Calculated properties

vdW-DF-C09 predicts that Hf2ZrSSe5 [P3m1, trigonal] (+1.6% (0001) biaxial strain) has a strain energy of 5.682 meV per atom and a mean in-plane normal stress in the tension-positive convention of 2.248 GPa.
MACE-MPA-0 (machine-learned potential) predicts that a sheet of MoSeTe (+1.2% biaxial strain in its plane) has a strain energy of 3.263 meV per atom and a mean in-plane stress (σxx + σyy)/2 (negative in compression) of 1.242 N/m.
GFN1-xTB (tight binding) predicts that a sheet of W2S3Se (+1.5% biaxial strain in its plane) has a strain energy of 5.536 meV per atom and a mean in-plane stress (σxx + σyy)/2 (negative in compression) of 1.909 N/m.
r²SCAN gives wurtzite H4NF (+1% (0001) biaxial strain) a strain energy of 0.196 meV per atom and a mean in-plane normal stress in the tension-positive convention of 0.321 GPa.
GFN1-xTB (tight binding) gives In2PAs [R3m] (+1.2% biaxial strain in the (11-20) plane) a strain energy of 2.136 meV per atom and a mean in-plane normal stress in the tension-positive convention of 1.077 GPa.
GGA-PBEsol gives ordered Ge0.25Si0.75 [Imm2, orthorhombic] (+1% (010) biaxial strain) a strain energy of 2.684 meV per atom and a mean in-plane normal stress in the tension-positive convention of 2.062 GPa.
MACE-MPA-0 (machine-learned potential) predicts that ordered In0.4Ga0.2Al0.4P [Cm, monoclinic] (-1% (001) biaxial strain) has a strain energy of 1.854 meV per atom and a mean in-plane normal stress in the tension-positive convention of -1.291 GPa.
PET-OMat-S (machine-learned potential) gives Ba4BiSb [I4mm, tetragonal] (-1% (001) biaxial strain) a strain energy of 1.080 meV per atom and a mean in-plane normal stress in the tension-positive convention of -0.393 GPa.